Computed values

[harmonic transition-state theory on r2SCAN+rVV10//rev-vdW-DF2] the reaction RuCp(CO)* → Ru(CO)* + (Cp)* on Ru(0001) (remark: the same calculation in rev-vdW-DF2 missed its lab check on barriers; close to its periodic image, so may depend on the cell's size; DFT didn't follow the whole path): decadic logarithm of the forward rate coefficient in s⁻¹ at 200 °C = 5.5, decadic logarithm of the forward rate coefficient in s⁻¹ at 300 °C = 6.7, decadic logarithm of the forward rate coefficient in s⁻¹ at 400 °C = 7.5, common logarithm of the rate constant of the back reaction in s⁻¹ per site, at 300 °C and unit coverages = 7.3
[harmonic transition-state theory on RPBE//rev-vdW-DF2] MoO2I2* → MoO2I* + I* on Mo(110) already carrying 23.2 × 10¹⁴ B adatoms/cm², 1.12 nm² surface supercell (remark: the path may rise further; only an estimate, as no saddle converged; may be too fast, as any rise to the separated fragments isn't counted): decadic logarithm of the forward rate coefficient in s⁻¹ at 200 °C = 8.0, decadic logarithm of the forward rate coefficient in s⁻¹ at 300 °C = 8.7, decadic logarithm of the forward rate coefficient in s⁻¹ at 400 °C = 9.2, log10 of the probability of reaction per surface impingement from the gas at 300 °C = -5.8